| crystal | space group | system | functional | result |
|---|---|---|---|---|
| TaNbCo6 | P4/mmm | 1 + 1 superlattice | PET-OMat-S (machine-learned potential) | Voigt–Reuss–Hill shear modulus 114.1 GPa; polycrystalline Young's modulus (Hill) 290.4 GPa; Hill-averaged Poisson ratio 0.272; vL (polycrystal) 5.809 km/s; transverse wave speed cT in a polycrystalline solid 3.250 km/s; Debye temperature (elastic) 469.7 K |
| CrB-type YGe | - | - | r²SCAN+D3(BJ) | electronic DOS in a window of about ±0.4 eV centered on the Fermi energy 0.467 states/eV per atom |